formula; system; functional; remark; result
hydroxylated α-Al2O3(0001), with 15.3 bridging OH per nm²; "C atom (in C9H24HfN3; bonded to 3 H and C; one of 3 alike) of the adsorbed product of the step O-H* + Hf(NEtMe)4 → O-Hf(NEtMe)3* + HNEtMe, coverage 0.73 per nm²"; PBEsol ΔSCF on r2SCAN+rVV10 geometries; "its lab check passed, but had no case like this; the product may have lower forms"; carbon 1s ionisation energy referred to the adsorbate-free surface's vacuum level after calibration against a single measured line 288.70 eV
hydroxylated monoclinic HfO2(-111), with 2.3 terminal OH and 2.3 bridging OH per nm²; C atom (bonded to O and 2 C) of intact adsorbed hexafluoroacetylacetone (enol), coverage 0.76 per nm²; r2SCAN ΔSCF on r2SCAN+rVV10 geometries; "its lab check passed, but had no case like this; at best metastable, as a reacted form is lower; a bond of the surface opens"; carbon 1s ionisation energy referred to the adsorbate-free surface's vacuum level after calibration against a single measured line 292.17 eV
bare (110) face of RuAl; C atom (bonded to O and S, and to 2 Ru of the surface) of intact adsorbed COS, 1.00 nm⁻² coverage; r2SCAN ΔSCF on r2SCAN+rVV10 geometries; "its lab check passed, but had no case like this; at best metastable, as a reacted form is lower"; E_B(C 1s) (E_F = 0, calibrated to one experimental line) 285.40 eV
bare Mo(110) surface; "C atom (in C4H10Al; bonded to 2 H, C and Al) of reacted AlEt3 (split into C4H10Al (on Mo) and C2H5 (on Mo)), 0.89 nm⁻² coverage"; r2SCAN ΔSCF on r2SCAN+rVV10 geometries; "its lab check passed, but had no case like this; other products may be lower"; E_B(C 1s) (E_F = 0, calibrated to one experimental line) 283.57 eV
α-cristobalite SiO2(101) with 4.9 Q³ silanols/nm²; "C atom (in C3H8ClOSi; bonded to 2 H and 2 C) of the adsorbed product of the step O-Si(nPr)Cl2* + H2O → O-Si(nPr)Cl(OH)* + HCl (earlier: Si(nPr)Cl3 binds at O-H and loses Cl as HCl), 0.61 nm⁻² coverage"; HSE06 ΔSCF on r2SCAN+rVV10 geometries; "its lab check passed, but had no case like this; the product may have lower forms"; carbon 1s ionisation energy referred to the adsorbate-free surface's vacuum level after calibration against a single measured line 290.32 eV
bare (100) face of TiN; "C atom (bonded to H and 2 C; one of 5 alike) of intact adsorbed aniline, 0.86 nm⁻² coverage"; r2SCAN ΔSCF on r2SCAN+rVV10 geometries; its lab check passed, but had no case like this; E_B(C 1s) (E_F = 0, calibrated to one experimental line) 285.20 eV
bare NiSi(010), in the setting Pnma, whose b is the shortest axis; "C atom (bonded to H and 2 C; one of 2 alike) of intact adsorbed Pt(MeCp)Me3, coverage 0.89 per nm²"; RPBE ΔSCF on r2SCAN+rVV10 geometries; "its lab check passed, but had no case like this; the thin slab distorts; the surface is metastable, as it has a lower form; partly dissociated, with a bond stretched by over 18%; at best metastable, as a reacted form is lower"; E_B(C 1s) (E_F = 0, calibrated to one experimental line) 283.92 eV
bare Co(0001) surface; "C atom (in C6H5S; bonded to H and 2 C, and to Co of the surface; C-C 1.43 to 1.44 Å, C-surface Co 2.32 Å; one of 2 alike) of reacted PhSH (split into C6H5S (on Co) and H (on Co)), 1.19 nm⁻² coverage"; r2SCAN ΔSCF on r2SCAN+rVV10 geometries; "its lab check passed, but had no case like this; other products may be lower"; E_B(C 1s) (E_F = 0, calibrated to one experimental line) 284.67 eV
bare Ru(0001) surface; "C atom (in C8H10O2Ru; bonded to O and Ru, and to 3 Ru of the surface; one of 2 alike) of the adsorbed product of the step Ru(dmbd)(CO)3 → Ru(dmbd)(CO)2* + CO* (dmbd = 2,3-dimethylbutadiene), 0.99 nm⁻² coverage"; r2SCAN ΔSCF on r2SCAN+rVV10 geometries; "its lab check passed, but had no case like this; the product may have lower forms"; E_B(C 1s) (E_F = 0, calibrated to one experimental line) 285.18 eV
hydroxyl-covered anatase TiO2(001) with a terminal OH density of 4.7 × 10¹⁴ cm⁻²; "C atom (in C6H15O3Ti; bonded to 3 H and C; one of 4 alike) of the adsorbed product of the step O-Ti(OiPr)3* + H2O → O-Ti(OH)(OiPr)2* + iPrOH (earlier: Ti(OiPr)4 binds at O-H and loses OiPr as iPrOH), 0.78 nm⁻² coverage"; PBEsol ΔSCF on r2SCAN+rVV10 geometries; "its lab check passed, but had no case like this; the real surface's full reconstruction is left out; the product may have lower forms"; carbon 1s ionisation energy referred to the adsorbate-free surface's vacuum level after calibration against a single measured line 289.95 eV
bare C54-TiSi2(001); C atom (bonded to 3 F and C) of intact adsorbed CF3COOH, coverage 0.64 per nm²; r2SCAN ΔSCF on r2SCAN+rVV10 geometries; "its lab check passed, but had no case like this; the thin slab distorts; the surface is metastable, as it has a lower form"; E_B(C 1s) (E_F = 0, calibrated to one experimental line) 292.53 eV
bare Al(111) surface; "C atom (bonded to 3 H and C; one of 2 alike) of intact adsorbed acetylacetone (enol), 0.91 nm⁻² coverage"; r2SCAN ΔSCF on r2SCAN+rVV10 geometries; "its lab check passed, but had no case like this; the hole is probably overscreened in this small cell"; E_B(C 1s) (E_F = 0, calibrated to one experimental line) 285.27 eV
bare Rh(111) surface; "C atom (in C2H5; bonded to 2 H and C, and to 2 Rh of the surface; one of 2 alike) of reacted GaEt3 (split into C2H5Ga (on Rh) and 2 × C2H5 (on Rh)), 1.01 nm⁻² coverage"; r2SCAN ΔSCF on r2SCAN+rVV10 geometries; "its lab check passed, but had no case like this; other products may be lower"; E_B(C 1s) (E_F = 0, calibrated to one experimental line) 283.88 eV
β-Si3N4(0001) with 6.0 F and 6.0 NH per nm²; "C atom (in C2H6Al; bonded to 3 H and Al; one of 2 alike) of reacted AlMe3 (split into C2H6AlF (with F from the slab, with no bond to the surface) and CH3 (on Si)), 0.67 nm⁻² coverage"; HSE06 ΔSCF on r2SCAN+rVV10 geometries; "its lab check passed, but had no case like this; other products may be lower"; carbon 1s ionisation energy referred to the adsorbate-free surface's vacuum level after calibration against a single measured line 289.36 eV
bare (10-10) face of AlN; "C atom (in CH3; bonded to 3 H, and to Al of the surface; one of 2 alike) of reacted GaMe3 (split into CH3Ga (on Al and N) and 2 × CH3 (on Al)), 1.08 nm⁻² coverage"; PBEsol ΔSCF on r2SCAN+rVV10 geometries; "its lab check passed, but had no case like this; other products may be lower"; carbon 1s ionisation energy referred to the adsorbate-free surface's vacuum level after calibration against a single measured line 287.92 eV
bare (100) face of MgO; "C atom (bonded to 3 H and C; one of 4 alike) of intact adsorbed SiH3(NiPr2), 0.71 nm⁻² coverage"; r2SCAN ΔSCF on r2SCAN+rVV10 geometries; its lab check passed, but had no case like this; carbon 1s ionisation energy referred to the adsorbate-free surface's vacuum level after calibration against a single measured line 289.17 eV